crystal	symmetry	case	theory	remark	substitution energy [eV]
B2 TiRu	-	Fe atom occupying a Ru lattice site, 1 in 16	AM05	doubtful: it includes the strain energy of another functional's geometry	0.7
La3NTe3	C2/m, no. 12	C atom occupying a N lattice site, 1 in 4	hybrid DFT (HSE06)	doubtful: it includes the strain energy of another functional's geometry	3.9
TiNbFe4	F-43m, no. 216	Cu atom occupying a Fe lattice site, 1 in 16	PET-OMat-S (machine-learned potential)	-	0.5
Ti2ZnN MAX phase	-	Mo atom occupying a Ti lattice site, 1 in 16	r2SCAN+SOC	-	1.7